Pd5Au (C2/m), (100) surface, 11.3 Å film
functional: AM05
WF: 5.2 eV